Computed values

ordered Rb0.5Na0.5Ta2O6 in F-43m / DFT (PBE) / density of states within about 0.4 eV of the Fermi level: 0.553 states/eV per atom
Co3NiSi4 in R3, neutral V_Si defect (next to 6 Co, 1 Ni and 6 Si), 32-atom cell / DFT (PBEsol) / density of states within about 0.4 eV of the Fermi level: 0.353 states/eV per atom
CuPtSTe in I-4m2 / DFT (PBE) / density of states within about 0.4 eV of the Fermi level: 0.535 states/eV per atom
LuOs2 in P63/mmc / DFT (PBEsol) / density of states within about 0.4 eV of the Fermi level: 0.904 states/eV per atom
palladium (Pd) / r2SCAN meta-GGA / density of states within about 0.4 eV of the Fermi level: 1.758 states/eV per atom
Al3C4O4V3 in Pm, neutral v_V defect (next to 2 C and 3 O), 28-atom cell / optB88-vdW / density of states within about 0.4 eV of the Fermi level: 0.214 states/eV per atom / spin polarisation near the Fermi level: 46.07 % / net spin moment of the cell: 2.461 μB / largest spin moment on one atom: 1.103 μB
AlMg6Sn in P-6m2, Cd_Mg defect (site 2 of 2), 1 in 18 / DFT-LDA / density of states within about 0.4 eV of the Fermi level: 0.434 states/eV per atom
WCoSi4 in P4/mmm, Mn substituting for Co, 1 in 4 / DFT (PBEsol) / density of states within about 0.4 eV of the Fermi level: 0.244 states/eV per atom
Mo3N2Ti in Imm2 / r2SCAN+rVV10 / density of states within about 0.4 eV of the Fermi level: 0.437 states/eV per atom
C16 Al2Cu, Pt_Cu defect, 25% Pt / optB88-vdW / density of states within about 0.4 eV of the Fermi level: 0.348 states/eV per atom
ordered TiSnS2.5Se1.5 in Pm / rev-vdW-DF2 / density of states within about 0.4 eV of the Fermi level: 0.303 states/eV per atom
SSe3TaW in P3m1, neutral S_i defect, 24-atom cell / DFT (PBE) (remark: doubtful: the average over energy may be far from the value at the Fermi level itself, and can even change the other way) / density of states within about 0.4 eV of the Fermi level: 0.297 states/eV per atom
ordered Ti0.25Zr0.75S0.25Se1.75 in P3m1, neutral V_Se defect (site 3 of 7), 36-atom cell / PBE+D3(BJ) / density of states within about 0.4 eV of the Fermi level: 0.316 states/eV per atom
TiCoSi in P31m, As substituting for Si (next to 3 Co and 6 Ti), 1 in 9 / DFT-LDA / density of states within about 0.4 eV of the Fermi level: 0.781 states/eV per atom / net spin moment of the cell: 0.002 μB / largest spin moment on one atom: 0.001 μB
CLuRu3 in Cmmm, under +2.4% of biaxial strain in the (110) plane (on the ordered crystal's own axes) / optB88-vdW / density of states within about 0.4 eV of the Fermi level: 0.840 states/eV per atom
Al4CuRu in I422 / DFT-LDA / density of states within about 0.4 eV of the Fermi level: 0.493 states/eV per atom
Cu2Al3 in P-3m1, Hg substituting for Al (11-fold site), under +1.6% of biaxial strain in the (0001) plane, 1 in 27 / optB86b-vdW / density of states within about 0.4 eV of the Fermi level: 0.291 states/eV per atom
ordered GaP0.5Sb0.5 in R3m, Cd_Ga defect (next to 1 P and 3 Sb), 25% Cd / r2SCAN meta-GGA / density of states within about 0.4 eV of the Fermi level: 0.170 states/eV per atom
PtSe4Sn in P-3m1 / r2SCAN+D3(BJ) / density of states within about 0.4 eV of the Fermi level: 0.093 states/eV per atom
maldonite (Au2Bi) / rSCAN (remark: doubtful) / density of states within about 0.4 eV of the Fermi level: 0.217 states/eV per atom
Al11Ti3W2 in P4mm, Sn_Al defect (site 1 of 7), 9.09% Sn / DFT (PBE) / density of states within about 0.4 eV of the Fermi level: 0.461 states/eV per atom
MoS2Se2V in P3m1, neutral Mo_Se defect (next to 3 V), 24-atom cell / DFT-LDA / density of states within about 0.4 eV of the Fermi level: 0.238 states/eV per atom / net spin moment of the cell: 0.000 μB / largest spin moment on one atom: 0.000 μB
ordered MoVSe0.5Te3.5 in P3m1, neutral v_Mo defect (site 1 of 2), 36-atom cell / rVV10 / density of states within about 0.4 eV of the Fermi level: 0.629 states/eV per atom / spin polarisation near the Fermi level: -6.68 % / net spin moment of the cell: 5.351 μB / largest spin moment on one atom: 0.953 μB
nickel monoaluminide (NiAl) in R-3m, Fe_Ni defect, under +1.6% of biaxial strain in the (0001) plane ({111} on the underlying cubic axes), 1 in 16 / DFT (PBE) / density of states within about 0.4 eV of the Fermi level: 0.532 states/eV per atom / spin polarisation near the Fermi level: -8.05 % / net spin moment of the cell: 1.879 μB / largest spin moment on one atom: 1.892 μB